Crystal; Space group; Case; Theory; Remark; Result
SnCd₂₄Mg₅Se₃₀; #5; -; HSEsol; -; calculated band gap 0.89 eV
ordered Hg₀.₀₆₂₅Zn₀.₉₃₇₅SiN₂; #1; -; r2SCANh; -; calculated band gap 4.13 eV
UCeSb₂; #164; -; r2SCAN; -; "largest atomic moment 2.65 μB; magnetisation 0.35 T; size of the spin polarisation at Fermi level 96 %; lead of parallel spins over the best other order 10 meV per magnetic atom"
barium cuprate; #131; -; r2SCAN+U; -; "largest atomic moment 0.51 μB; magnetisation 0.00 T; lead of parallel spins over the best other order -100 meV per magnetic atom"
Na2ZrSnS4; P2/c; (121) surface, slab: large; the study of adsorption in HSE06 (starting from r2SCAN+rVV10's structures); -; adsorption energy of CO by HSE06 -0.45 eV
Ru3Ge; P63/mmc; -; r2SCAN; -; "density 11.27 g/cm³; energy above competing phases 251 meV/atom; cohesive energy 5.58 eV/atom; states at Fermi level 0.66 per eV per atom"
Mg₂Ca₇Sb₂Te₆(101̄2) surface; #164; -; r2SCAN+rVV10; -; surface energy 0.65 J/m²
Na2ZrO3; C2/m; -; r2SCAN; -; volume 12.4 Å³ per atom
Mo2Tc2C3; P63/mmc; (20-21) surface; r2SCAN; -; work function 4.86 eV
Mn₄V₂Sc₃N₃; #139; -; r2SCAN; -; volume 13.0 Å³ per atom
MgLaSiPS₆; #146; -; a fit to the RPA's screening (on r2SCAN's bands); -; inverse range of the screening 1.23 Å⁻¹
InCuSi₂As₄; #82; -; r2SCAN+rVV10; -; bulk modulus 79 GPa
Ti₆Na₂O₁₁; #12; -; r2SCAN; -; formation energy -3.00 eV per atom
strontium nitride fluoride(0001) surface; #166; -; r2SCAN; may be polar; surface energy 0.96 J/m²
Mg4CdTe5; I-4; -; HSE06+D3; -; net magnetic moment 0.00 μB per atom
AlCoLu; #62; -; PBEsol; -; volume 16.5 Å³ per atom